{"formula": "In3BAs2Sb2", "sg": "Cm", "xc": "DFT-r2SCAN", "calculated band-gap energy [eV]": 0.0}
{"formula": "ordered Ba0.5Sr0.25Ca0.25S", "sg": "P2/m, No. 10", "xc": "DSH", "calculated band-gap energy [eV]": 3.9}